{"formula": "a-SiO2 (4.1 OH/nm²)", "case": "dimethylbis(methylcyclopentadienyl)hafnium adsorbed on a full inhibitor layer of bis(dimethylamino)dimethylsilane (bound by SiMe2(NMe2)2 + H* → SiC4H12N* + C2H7N; 2.1 per nm²), less one molecule per cell,, 1.45 nm² supercell", "xc": "r2SCAN+rVV10", "remark": "not checked against measurements; one patch of a glass that a learned potential made; the reference layer relaxed to a lower form; the slab has a lower form", "adsorption energy of the intact molecule, negative when bound [eV]": -0.87}